A Ga atom (bonded to 4 O at 1.85 to 1.92 Å; 2.8 Å from the defect's centre; 1.2 Å into the amorphous In3GaZn2O8 from the interface) at an O vacancy with added H (charge +1; 0.8 Å into the amorphous In3GaZn2O8 from the interface) in a stack of a-Al₂O₃ on a-In₃GaZn₂O₈ was studied in HSE06 (remark: one small model of the interface), where its IAO partial charge on Ga in the ground state equals 1.05 e.